Ba2CuTeO6 (#139) was studied in harmonic phonons (r2SCAN+U, with PBEsol+U's Born charges), where its minimum Γ-point optical phonon frequency using r2SCAN with a Hubbard U correction (imaginary modes negative) equals 54 cm^-1, its max. phonon frequency at q = 0 (r2SCAN+U, without NAC) equals 710 cm^-1, its lowest phonon frequency at cell-doubling wave vectors (r2SCAN+U, negative if imaginary) equals 77 cm^-1, its wavenumber of the largest imaginary mode at the r²SCAN+U level (written as negative, 0 if absent) equals 0 cm^-1, its phonon ω_max (r2SCAN+U) equals 715 cm^-1 and its average phonon frequency (r2SCAN+U) equals 297 cm^-1. Within r2SCAN+U, harmonic, BaCuO2 (P42/mmc) is found to have a minimum Γ-point optical phonon frequency using r2SCAN with a Hubbard U correction (imaginary modes negative) of 90 cm^-1, a max. phonon frequency at q = 0 (r2SCAN+U, without NAC) of 505 cm^-1, a lowest phonon frequency at cell-doubling wave vectors (r2SCAN+U, negative if imaginary) of 50 cm^-1, a wavenumber of the largest imaginary mode at the r²SCAN+U level (written as negative, 0 if absent) of 0 cm^-1, a phonon ω_max (r2SCAN+U) of 549 cm^-1 and an average phonon frequency (r2SCAN+U) of 249 cm^-1.